Ca2Ag3AuGe2S8 (space group P2, #3) by DFT-r2SCAN => formation energy from the elements -0.81 eV atom⁻¹
YbNi2B2C (space group I4/mmm) by DFT (LDA) (remark: doubtful: it includes the strain energy of another functional's geometry) => formation energy from the elements -0.50 eV atom⁻¹
Hf2TiN2 (space group C2/m, #12) by optB88-vdW (remark: doubtful: it includes the strain energy of another functional's geometry) => formation energy from the elements -1.79 eV atom⁻¹
Cs4Pd2TeSe3 (space group Pm, #6) by DFT-r2SCAN => formation energy from the elements -1.02 eV atom⁻¹